Calculated properties

Na<sub>2</sub>Pb<sub>3</sub>Cl<sub>8</sub> (No. 12) | r²SCAN+rVV10 | convex hull distance ΔE<sub>hull</sub>: 86 meV/atom | cohesion energy: 3.29 eV per atom | volumetric mass density: 4.15 g/cm³ | SOC-corrected formation energy: -1.517 eV per atom